Simulation summary

r2SCAN meta-GGA gives a N(O)-Si(Al) pair in α-alumina (charge +1, C1 symmetry, atom: the defect's N, with 1 Si and 3 Al as neighbours) an Einstein frequency along the stiffest axis (all other atoms fixed) of 732 cm^-1, a middle principal Einstein frequency of the atom with the rest of the lattice held fixed of 595 cm^-1 and a ν̃_E (softest axis, all other atoms fixed) of 455 cm^-1.
RPBE at r²SCAN's lattice gives C on B's site next to C on N's site in BN (F-43m) (charge 0, C3v symmetry, atom: the other of the defect's two C, with 1 C and 3 N as neighbours) an Einstein frequency along the stiffest axis (all other atoms fixed) of 1009 cm^-1.